Simulation summary

potassium nickel fluoride K2NiF4 (space group I4/mmm, no. 139), +1.12% shear strain between [100] and [001] by DFT (PBEsol) => net magnetization 0.0 μB per atom
hafnium molybdenum titanium oxide HfMoTiO6 (space group P3m1, no. 156) by WC => net magnetization 0.2 μB per atom
Ta2CrC3 (space group C2/m) by DFT (PBE) => net magnetization 0.3 μB per atom
GdFe4As2 (space group P42/mnm) by PBE+U => net magnetization 0.1 μB per atom